Computed values

BaMn2FeSi2O9 (space group C2)
functional: r2SCAN+U
E_hull: 12 meV/atom
ρ_calc: 4.42 g/cc

LaIr2Si (space group I41/amd)
functional: DFT (r2SCAN)
plasma frequency: 2.17 eV
v_F,rms: 3.13 ×10⁵ m/s
resistivity–mean free path product (ρλ): 34.5 ×10⁻¹⁶ Ω m²
minimum plasma energy ħω_p: 1.87 eV
ω_p,max: 2.30 eV
resistivity × MFP along the best axis: 30.6 ×10⁻¹⁶ Ω m²

La4RuPd (space group C2/c)
functional: DFT (r2SCAN)
nearest-neighbour bond length d(La–Ru): 2.79 Å
nearest-neighbour bond length d(La–Pd): 2.90 Å

TiRh2Zn (space group P4/mmm)
functional: DFT (r2SCAN)
unscreened Drude plasma energy: 2.57 eV
smallest principal Drude plasma energy ħω_p: 2.36 eV
lowest volume plasmon energy E_p: 13.78 eV
solar energy absorption of an opaque layer: 42 %
visible light transmission (VLT) through a 10 nm film: 13 %
hyperbolic window width: 0.00 eV

LiScAgIn (space group F-43m)
functional: DFT (r2SCAN)
volume per atom: 18.3 A^3/atom

BaCaTi2N4 (space group P4mm)
functional: DFT (r2SCAN)
number of 5p electrons per barium atom in filled states: 5.9
centroid of the occupied Ba 5p PDOS (E_VBM = 0): -11.51 eV
number of 3d electrons per titanium atom in filled states: 2.3
centroid of the occupied Ti 3d PDOS (E_VBM = 0): -2.71 eV
number of 2p electrons per nitrogen atom in filled states: 4.4
centroid of the occupied N 2p PDOS (E_VBM = 0): -2.16 eV

CsCaCrCl6 (space group P312)
functional: r2SCAN+U+rVV10 shifted to the HSE06 gap
lowest photon energy with direct absorption coefficient α_dir ≥ 1 μm⁻¹: 4.34 eV
calculated absorption onset relative to the band gap: 0.05 eV
lowest photon energy with direct absorption coefficient α_dir ≥ 10 μm⁻¹: 5.03 eV
direct optical absorption coefficient α at λ = 589 nm: 0.00 per μm
ideal PCE at 0.5 μm absorber thickness (direct transitions only): 0.0 %

Ta3W2Ru (space group P4/mmm)
functional: DFT (r2SCAN)
volume per atom: 16.5 A^3/atom

NiC8H12S4 (space group P-1)
functional: r2SCAN+rVV10
main component V_zz of the EFG tensor at Ni: 8.32 ×10²¹ V/m²
Ni-site field-gradient asymmetry parameter: 0.75
Ni NQCC (absolute value): 32.6 MHz
highest-frequency Ni NQR line: 17.7 MHz

Sc2NS (space group P63/mmc)
functional: DFT (r2SCAN)
reflectivity for light of wavelength 450 nm: 27 %
reflectivity for light of wavelength 550 nm: 33 %
reflectivity for light of wavelength 633 nm: 30 %
reflectivity for light of wavelength 650 nm: 30 %

CaPd6Cu6 (space group Immm)
functional: DFT (r2SCAN)
plasma frequency: 4.17 eV
v_F,rms: 5.72 ×10⁵ m/s
resistivity–mean free path product (ρλ): 17.6 ×10⁻¹⁶ Ω m²
minimum plasma energy ħω_p: 4.10 eV
ω_p,max: 4.30 eV
resistivity × MFP along the best axis: 16.7 ×10⁻¹⁶ Ω m²

TiTa2Cr (space group P4/mmm)
functional: DFT (r2SCAN)
mean imaginary part of the interband dielectric function from 800 to 2500 nm: 27